First-principles data

At the ωB97M-V//PBE0-D3(BJ) level, gaseous In(MeCp) shows a multiplicity (2S + 1) of the ground state of 1.

At the HSE06 on r²SCAN geometries level, an H atom (neighbours Zn at 1.71 Å (which has 4 O), Zn at 1.80 Å (4 O); nearest O at 2.58 and 2.69 Å) at an O vacancy holding two H (charge 0; as two H on metals; the missing O was bonded to 2 In, 1 Ga and 1 Zn; nearest metals Ga at 2.1 Å, In at 2.2 Å, Zn at 2.3 Å, In at 2.5 Å and Zn at 3.2 Å) in amorphous InGaZnO4 (remark: such values missed their lab check, which had only other elements; a learned potential made the glass; the sign means little, as η is near 1) shows a ²H C_Q of -0.033 MHz and an asymmetry η_Q of the quadrupole coupling tensor of 0.97.

At the HSE06 level, a Zn interstitial defect (Zn_i) in cubic indium arsenide (space group No. 216) (with the pure elements as reservoirs) (remark: a lower state may be missing; not checked against measurements) shows a formation energy (E_F = E_g/2) of 0.61 eV, a favored charge state for the Fermi level at the gap center of 2 e and an E_form at the VBM (q = +2) of 0.19 eV.

According to non-spin-polarized r²SCAN+rVV10//rev-vdW-DF2 in VASP, the reaction Ti(cyclo[CCHCHCHCH])Cl3* → TiCl3* + cyclo[CCHCHCHCH]* on Al3Ti(110) (remark: the same calculation in rev-vdW-DF2 missed its lab check; these minima needn't be the lowest) has an E_TS − E_min, with min the local minimum just before the transition state of 0.703 eV and a reverse reaction barrier, E_b,rev, from the minimum reached by downhill relaxation from the TS to the product side of 0.017 eV.

According to transition-state theory on HSE06-D3(BJ)//r²SCAN+rVV10, the reaction O-SiH(NMe2)2* + H2O → O-SiH(NMe2)(OH)* + HNMe2 (co-reactant's ligand exchange; following O-H* + SiH(NMe2)3 → O-SiH(NMe2)2* + HNMe2; the grafted Si is bonded to one O of the surface) on a-SiO2 surface, OH coverage 4.1 nm⁻² (1.45 nm² cell) (remark: r2SCAN+rVV10 missed its lab check on barriers; a higher saddle may lie on the way; one patch of a glass that a learned potential made) has a log₁₀ of the first-order rate constant for reaction from the adsorbed state, in s⁻¹, at 300 °C of 8.8 and a log₁₀ of the first-order rate constant for reaction from the adsorbed state, in s⁻¹, at 400 °C of 9.5.

According to ωB97X-D3(BJ), gaseous BMe3(PH3)⁺ (doublet, cation of: trimethyl(phosphine)boron) has a vibrational zero-point energy of 3.830 eV.

According to r2SCAN, HfO2 in the monoclinic P21/c phase (clamped to the polar phase's (001) plane at +2% biaxial strain, in its own lowest orientation) (remark: not checked against measurements) has a calculated VBM–CBM gap of 4.62 eV.

At the r2SCAN level, an O atom (bonded to 2 In and 1 Ga; 3.05 Å from the defect) at interstitial H (charge -1; as a hydroxyl; nearest metals Ga at 2.3 Å, In at 2.4 Å, In at 2.4 Å, Zn at 2.5 Å and Ga at 2.5 Å) in amorphous In-Ga-Zn oxide (In:Ga:Zn = 2:2:1) (remark: not checked against measurements; a learned potential made the glass; it may ionize in a larger cell; metals trap two of the electrons, and in HSE06 such forms are almost never as stable as charge +1; without the cell's charged background, about 0.2 eV higher per unit of positive charge; with the core hole its sign may differ) shows an O 1s binding energy shift in the initial-state approximation, relative to the O mean in the pristine film of -0.67 eV and an initial-state O 1s core-level shift (CLS) from the same atom's binding energy in the pristine structure of 0.12 eV.

At the r2SCAN level, an O atom (bonded to 3 In and 1 Ga at 2.02 to 2.31 Å) in In-Ga-Zn oxide (amorphous, 2:1:1 metal atomic ratio) (defect-free, quenched sample 1) (remark: such values missed their lab check; a learned potential made the glass) shows a C_Q(¹⁷O) of 2.78 MHz and an asymmetry η_Q of the quadrupole coupling tensor of 0.41.

At the RPBE ΔSCF on r²SCAN+rVV10 geometries level, an O atom (in CH3O; bonded to C, and to 3 Mo of the surface) of reacted Si(nPr)(OMe)3 (split into C5H13O2Si (on Mo) and CH3O (on Mo)) on bare Mo(110) (coverage 0.65 per nm²) (remark: not checked against measurements; other products may be lower) shows a core-level O 1s binding-energy shift (relative to O bonded to C and Si in gaseous Si(nPr)(OMe)3, after adding the adsorbate-free surface's work function) of -1.11 eV.

At the rev-vdW-DF2//r²SCAN+rVV10 level, the reaction MoCl5 → MoCl4* + Cl* at a full inhibitor layer of butylphosphonic acid (bound by BuPO3H2 + OH* → PC4H10O3* + H2O; 4.5 per nm²), less one molecule per cell, on hydroxylated monoclinic ZrO2(-111) with 4.5 bridging OH nm⁻² (1.33 nm² cell) (remark: not checked against measurements; a product has no bond to the surface, and might desorb; a surface atom is drawn up, over an unknown barrier; the reference layer relaxed to a lower form) shows an E(adsorbed products) − E(separated reactants) of -1.35 eV.

At the r2SCAN level, a substitutional chlorine impurity (Cl_O) in amorphous In-Ga-Zn-O of composition In:Ga:Zn = 1:4:1 (charge -1, as a chloride ion, with two electrons trapped near it, with Cl bonded to Ga at 2.44 Å, Zn at 2.55 Å, Ga at 2.57 Å) (remark: a learned potential made the glass; the ion has left its site, so it's more like an interstitial near a neutral vacancy) shows a largest harmonic vibrational wavenumber with only the defect atoms free to move of 243 cm^-1 and a Bader charge of that Cl of -0.68 e.

At the rev-vdW-DF2 level, the reaction Si2H6* → SiH3SiH2* + H* on Si-terminated tetragonal MoSi2(112) precovered with 7.3 O per nm² (1.24 nm² cell) (remark: not checked against measurements; the surface itself rearranges; the layer rearranges into a lower form than its reference; the layer has a lower arrangement that the search missed; may include a further rebuilding of the surface) shows a ΔE_rxn (species adsorbed separately) of -0.80 eV.

At the ωB97M-V//ωB97X-D3(BJ) level, the gas-phase dissociative electron attachment e⁻ + GeH3Me → GeH2Me + H⁻ (remark: not checked against measurements) shows a thermochemical threshold at 0 K of 2.81 eV.

At the B2GP-PLYP-D3(BJ)//ωB97X-D3(BJ) level, the gas-phase dissociation GeCl3(OPh) → GeCl3 + OPh (remark: not checked against measurements; spin-contaminated) shows a bond cleavage energy at 0 K of 3.11 eV.

At the B3LYP-D4/C-PCM level, the second transition state in the aqueous cleavage of the Si-O bond of SiF3-OSiH3 (a cluster model of SiO2) by H2F3⁻ (3 further explicit waters, etchant at 1 mol/L, associative path; at this point: Si-F forms and 3 H transfers) shows an internuclear distance of the scissile Si–O bond to the leaving group of 1.695 angstrom, an imag. freq. (abs. value) of 46 cm^-1, a Si-F distance (forming bond) of 2.649 angstrom and a forming bond–leaving group bond angle of 78 deg.